| compound | symmetry | functional | remark | formation energy [eV/atom] | observed |
|---|---|---|---|---|---|
| tetragonal CsKH2F4 | I422 | PBE | doubtful: it includes the strain energy of another functional's geometry | -2.23 | - |
| hexagonal ordered Mg0.5Cd0.5Se | P6_3mc | PBE | - | -0.93 | - |
| orthorhombic TaVTi2O8 | Immm | PBE | - | -2.83 | - |
| orthorhombic BaSrTiNbO6 | Pmmm | SevenNet-0 (machine-learned potential) | - | -2.98 | - |
| rhombohedral Na2TaNbO6 | R3 | RPBE | doubtful: it includes the strain energy of another functional's geometry | -2.47 | - |
| rutile hafnium oxide | P4_2/mnm | PBE | - | -3.52 | HfO2 (monoclinic, P21/c): formation enthalpy = -1144.7 kJ/mol (298 K) |
| La2HfZrO7 | Imma | r2SCAN | - | -3.83 | - |
| Zn5S3Se2 | R3m | SevenNet-0 (machine-learned potential) | - | -0.76 | - |